Simulation summary

r2SCAN predicts that Na6MnCl8 (space group Fm-3m) has a shear modulus of 15 GPa and a Young's modulus of 37 GPa.
PBE0 predicts that monoclinic Hf3SnO8 (space group P2, monoclinic) has a volume of 12 Å³ per atom.
r2SCAN+rVV10 predicts that tetragonal LaCu4GeP2 (space group P4/nmm, tetragonal) has a formation energy of -0.5 eV per atom.
r2SCAN predicts that Zr3ZnN (space group Cmcm) has a spread of the superconducting gap over the Fermi surface in r2SCAN, with any correction for spin-orbit coupling of 62 %, a London penetration depth without defects in r2SCAN, with any correction for spin-orbit coupling of 74 nm, a coherence length without defects in r2SCAN, with any correction for spin-orbit coupling of 189 nm, a product of λ and the phonons' mean square energy in r2SCAN, with any correction for spin-orbit coupling of 254 meV² and a logarithmic mean energy of the phonons that couple in r2SCAN, with any correction for spin-orbit coupling of 16.9 meV.
r2SCAN predicts that ZnIn2SnP4 (space group I-42m) has a lattice thermal conductivity in its best direction at 300 K by the Boltzmann equation in r2SCAN of 38.95 W/(m K).
r2SCAN gives orthorhombic ZrSb (space group Cmcm, orthorhombic) a ratio of the second-greatest to the greatest of the three principal plasma energies of 0.94, a share of sunlight that a flat surface absorbs of 50 %, a transmittance of daylight through a film 10 nm thick of 25 %, a plasmonic quality −ε1/ε2 at 633 nm of 0.00, a reflectance at 633 nm of 48 % and a contrast of the reflectance between polarisations at 633 nm of 7 points.
Boltzmann equation in r2SCAN+U gives tetragonal Cu2CdO4 (space group I41/a, tetragonal) a share of the lattice thermal conductivity that is tunnelling between modes at 300 K by the Boltzmann equation in r2SCAN+U of 3.93 %, a ratio of the best direction's lattice thermal conductivity to the worst's at 300 K by the Boltzmann equation in r2SCAN+U of 1.26, a lattice thermal conductivity in its worst direction at 300 K by the Boltzmann equation in r2SCAN+U of 8.50 W/(m K), a mean width of the phonons, as a share of their frequency, at 300 K by the Boltzmann equation in r2SCAN+U of 1.48 % and a mean lattice thermal conductivity at 300 K by the Boltzmann equation in r2SCAN+U of 9.24 W/(m K).
r2SCAN predicts that hexagonal Rb3O (space group P63/mcm, hexagonal) has a contrast of the reflectance between polarisations at 633 nm of 4 points, a mean ε2 of the transitions between bands from 800 to 2500 nm of 1.68, a mean absorption of a small sphere in water from 700 to 1350 nm of 23.4 μm² per μm³ and a mean absorption of a small sphere in water from 400 to 700 nm of 14.8 μm² per μm³.